First-principles data

crystal & symmetry & case & theory & result \\
\hline
Tc5Si3 & I4/mcm & - & r²SCAN & shear modulus G 113 GPa; Young's modulus E 298 GPa \\
Ag2GeTe2S & No. 36 & H_i center & the study of a defect (r²SCAN+rVV10, against HSE06's band edges) & defect formation energy E_f (EF at midgap, most favorable chemical potentials) 1.17 eV \\
Ba3Ti2O7 & No. 139 & - & r²SCAN & density ρ 6.01 g/cm³; formation energy ΔEcp relative to the most competing phases 7 meV per atom; E_coh 6.28 eV/atom \\
Mg4TcIn8Sn3As16 & I-4m2 & - & r²SCAN+rVV10 & maximum magnetic moment on an individual atom 0.62 μB; saturation magnetization 0.00 T; ferromagnetic stabilization energy relative to the lowest competing magnetic order -4 meV per magnetic atom \\